Computed values

- strontium niobium fluoride SrNbF<sub>7</sub> in #11: r2SCAN meta-GGA electron mass 2° off the ab-plane normal 10 m_0, m<sub>e</sub>*[010] 22 m_0
- LiMnF<sub>4</sub>·H<sub>2</sub>O in #62: r2SCAN+U m<sub>e</sub>*[010] 2.8 m_0, electron effective mass along [001] 5.9 m_0, conduction-band effective mass along a 6.1 m_0
- CsH<sub>5</sub>N<sub>2</sub> in #62: r2SCAN meta-GGA m<sub>e</sub>*[010] 0.39 m_0, conduction-band effective mass along a 0.42 m_0, electron effective mass along [001] 0.47 m_0
- Sr2CdCl6 in P21/c: r2SCAN+rVV10 electron effective mass m* along a direction tilted 11° from the reciprocal axis a* 0.64 m_0, effective mass of electrons in the plane perpendicular to that direction 0.57 m_0
- AgO<sub>3</sub>Te in #14: r2SCAN meta-GGA electron effective mass along a direction 8° from [100] 0.70 m_0, m<sub>e</sub>*[010] 1.2 m_0, electron mass 8° off the ab-plane normal 1.6 m_0
- C<sub>26</sub>H<sub>38</sub>N<sub>4</sub>O<sub>8</sub>P<sub>2</sub> in #2: r2SCAN+rVV10 m<sub>e</sub>* at 25° from [101] 3.8 m_0, m<sub>e</sub>* at 5° from [10−1] 9.3 m_0, effective electron mass at 4° to the b* axis 45 m_0
- barium platinum plutonium sulfide BaPtPuS<sub>3</sub> in #63: r2SCAN meta-GGA conduction-band effective mass along a 8.1 m_0, electron effective mass along [001] 19 m_0
- lithium manganese protactinium oxide LiMnPaO<sub>5</sub> in #15: r2SCAN+U electron effective mass at 8° from the c axis 1.3 m_0, electron effective mass m* along a direction tilted 8° from the reciprocal axis a* 3.7 m_0
- cadmium uranium titanium oxide CdUTiO<sub>6</sub> in #163: r2SCAN meta-GGA m<sub>e</sub>* (∥ ab) 24 m_0
- Na2MnIn2O6 in C2/m: r2SCAN+U m<sub>e</sub>*[010] 4.0 m_0, electron effective mass m* along a direction tilted 18° from the reciprocal axis a* 10 m_0, electron effective mass at 18° from the c axis 15 m_0
- rubidium potassium mercury bromide RbKHgBr<sub>4</sub> in #11: r2SCAN+rVV10 m<sub>e</sub>*[010] 0.46 m_0, electron effective mass along [001] 0.54 m_0, conduction-band effective mass along the bc-plane normal 0.72 m_0
- LaSc3(BO3)4 in C2/c: r2SCAN meta-GGA m<sub>e</sub>* at 8° from [10−1] 32 m_0, m<sub>e</sub>* at 17° from [101] 44 m_0
- O<sub>2</sub>Si in #63: r2SCAN meta-GGA electron effective mass along [001] 0.61 m_0, m<sub>e</sub>*[010] 0.65 m_0, conduction-band effective mass along a 0.66 m_0; vs observed: O2Si (amorphous): electron mass 0.5 m_e (film, tunnelling effective mass, thermally grown thin oxide, Fowler-Nordheim tunnelling)
- ZrSe2S in P21/m: r2SCAN+rVV10 electron effective mass along a direction 3° from [100] 0.24 m_0, m<sub>e</sub>*[010] 1.3 m_0, electron mass 3° off the ab-plane normal 1.8 m_0
- CsNa2I3 in Immm: r2SCAN+rVV10 electron effective mass along [001] 0.33 m_0, conduction-band effective mass along a 0.34 m_0, m<sub>e</sub>*[010] 0.36 m_0
- bismuth indium gallium oxide Bi<sub>2</sub>InGaO<sub>6</sub> in #14: r2SCAN meta-GGA electron effective mass m* along a direction tilted 4° from the reciprocal axis a* 0.74 m_0, m<sub>e</sub>*[010] 0.77 m_0, electron effective mass at 4° from the c axis 1.1 m_0